DFT results

crystal  method  remark  result
bimolecular gas-phase addition step NH3 + MoOF4 → Mo(NH2)(OH)F4  PW6B95-D3(BJ)//ωB97X-D3(BJ) (ωB97X-V for some structures)  not checked against measurements  activation enthalpy at 298 K (from separated reactants, singlet path) 142.9 kJ/mol
gas-phase reaction In(OtBu)3 + NH3 → In(NH2)(OtBu)2 + tBuOH  PBE0-D3(BJ)  not checked against measurements; the saddle lies below the separated products; the reactants first form a complex; the barrier from the reactants' complex may be much higher  activation enthalpy at 298 K (one step, from separated reactants) -43.9 kJ/mol; activation entropy at 298 K and 1 bar (one step, from separated reactants) -150 J/(mol K)